DFT results

Sn2GeF8 (C2/m), (001) surface, ending in Sn over F / r²SCAN+rVV10 / surface energy σ: 0.11 J/m^2
La3Cu (Cmcm), (001) surface, ending in La over LaCu / r2SCAN meta-GGA / surface energy σ: 0.87 J/m^2